Simulation summary

r2SCAN run on SrCaSn2O6 (P4/mmm) finished: ρ_calc = 5.81 g/cm3, energy relative to the most stable decomposition products = 106 meV atom⁻¹, cohesive energy per atom = 5.10 eV/atom
r2SCAN run on AlCoDy4 (F-43m), (3 3 1) surface finished: surface formation energy = 1.26 J/m2
derived from r2SCAN and from the RPA on formation and cohesion (on r2SCAN's orbitals) run on Ca2Ga2O5 (Ima2) finished: absolute deviation of the functional's formation energy E_f from the RPA value = 0.037 eV/atom
r2SCAN run on GeLi2O5V (P4/nmm) (remark: the magnetic order is undecided) finished: magnetic moment = 0.00 μB per atom
r2SCAN run on SiW (P213) finished: magnetic moment = 0.00 μB per atom
r2SCAN run on Ba2CdTe3 (Pnma) finished: magnetic moment = 0.00 μB per atom
r2SCAN run on Bi5Cu2O12 (C2/m) finished: ΔH_f = -0.96 eV/atom
r2SCAN+rVV10 run on In2SnSe (I-42d) finished: ρ_calc = 5.45 g/cm3, energy relative to the most stable decomposition products = 54 meV atom⁻¹, cohesive energy per atom = 3.15 eV/atom, density of states at the Fermi energy = 0.00 per eV per atom
HSE06 run on AsP3Si2Zn2 (C2) finished: calculated minimum direct band gap = 1.89 eV, calculated E_gap with SO coupling = 1.87 eV
r2SCAN run on AsGe2Hg2P3 (C2) finished: calculated VBM–CBM gap = 0.09 eV
r2SCAN run on MgSiAsP (I212121) finished: V/N = 22.0 Å3/atom
the RPA on the spins' coupling (on r2SCAN+U's orbitals) run on BaCaO9P2V (P21/c) (remark: too small to rank the orders) finished: RPA ferromagnetic stabilization energy = 0.0 meV per magnetic atom